Computed values

- orthorhombic Ca2ScSe3 (#71): PET-OMAD-S (machine-learned potential) Hill shear modulus 36.98 GPa, E_Hill 91.79 GPa, Voigt-Reuss-Hill Poisson ratio ν_VRH 0.241, longitudinal sound speed in the polycrystalline material 4.977 km/s, S-wave velocity of the polycrystalline material 2.907 km/s, elastic Debye temperature θ_D 338.0 K
- tetragonal ordered Mg0.8Zn0.2O (#87): LDA ΔH_f -2.88 eV atom⁻¹
- cubic BNb2Ru6 (#225): SevenNet-0 (machine-learned potential) (remark: without LO-TO splitting) ω_max(Γ) 445 cm⁻¹
- monoclinic ordered Cd0.25Hg0.25Zn0.5Se (#8), +2% uniaxial deformation along [100], cell otherwise fixed: Stillinger-Weber (force field) (remark: without LO-TO splitting) ω_max(Γ) 309 cm⁻¹
- rhombohedral ordered Hg0.8Cd0.2Se0.2Te0.8 (#160): vdW-DF-cx volume 33.8 Å^3/atom
- tetragonal Cl2F2KTi (#123): PBEsol magnetization M 0.17 Bohr magnetons per atom
- tetragonal Au4Pt (#87), (100) in-plane biaxial strain of +1.5%, no out-of-plane cell relaxation: r2SCAN DOS near E_F (about ±0.2 eV) 0.319 states/eV per atom, strain energy 8.120 meV/atom, mean biaxial stress (tension positive) 4.865 GPa
- monoclinic Ag3NbTaW (#6): PET-OMat-S (machine-learned potential) ΔH_f 0.44 eV atom⁻¹
- Ge6SiC (R3m), +1% uniaxial strain along [0001]: optB86b-vdW computed band gap E_g 0.00 eV
- tetragonal Mn2NbZr (#123): PBEsol magnetization M 0.09 Bohr magnetons per atom
- orthorhombic black elemental phosphorus, ε_[100] = -1.5%, uniaxial: r²SCAN+D3(BJ) longest P–neighbour distance in the first coordination sphere 2.249 Å, mean lateral strain ε_lat 0.589 %
- tetragonal CHf3N3Nb (#123): r²SCAN+D3(BJ)-ATM+SOC ΔH_f -1.62 eV atom⁻¹
- hexagonal CoRhTa (#194), under biaxial strain of +1.5% in the (0001) plane: r2SCAN volume 13.9 Å^3/atom
- orthorhombic Br2CaClCs (#65): PBEsol+D3(BJ) electron band mass 0.59 mₑ
- Cu2Al3 (P-3m1): rSCAN volume 14.5 Å^3/atom
- monoclinic CuGa2LiS2Se2 (#5), (010) in-plane biaxial strain of +2.4%, no out-of-plane cell relaxation: DD-RSH-CAM computed band gap E_g 2.96 eV